First-principles data

| crystal | space group | system | functional | remark | result |
|---|---|---|---|---|---|
| Ce₂N₂S | #164 | lattice fixed to that of Ce₂N₂Se | PET-OMat-S (machine-learned potential) | - | lowest optical phonon frequency at Γ (imaginary shown as negative) 103.9 cm^-1 |
| ordered BeHg₂Se₂.₅Te₀.₅ | #156 | - | SG4 | - | atomic volume 25.5 Å³/atom |
| ordered Mg₀.₇₅Hg₀.₂₅S | #215 | at 4 GPa | r2SCAN+D4 | - | atomic volume 21.8 Å³/atom |
| Cu2Ga2STe3 | C2 | +5.4% shear strain between [100] and [010] | HSE | - | computed bandgap 1.33 eV |
| AuSc₂Hf | #123 | - | HSE | - | B_0 91 GPa |
| NiCrBaAs₂ | #119 | at 8 GPa | LAK | doubtful | net magnetization 0.40 Bohr magnetons per atom |
| LaCsSe₂ | #164 | lattice fixed to that of CsYSe₂ | RS-DDH | - | computed min. direct gap 3.268 eV |
| Pd₃Pt | #139 | - | GGA-PBEsol | - | room-temperature resistivity 11.3 μΩ-cm |
| PbCl4 | I-42m | at 3 GPa | HSE06+D3 | - | computed bandgap 2.87 eV |
| ordered Ba₀.₅Ca₀.₅VNiSb₂ | #21 | - | r2SCAN+rVV10 | - | net magnetization 0.32 Bohr magnetons per atom |
| AlNb₂C | #160 | - | HSE | - | ΔH_f -0.67 eV/atom |
| Pb4GeSn3 | Cmm2 | +2.4% uniaxial strain along [001] | PET-MAD-S 1.6 (machine-learned potential) | - | energy relative to the unstrained structure 1.916 meV per atom; uniaxial stress σ (positive in tension) 0.721 GPa |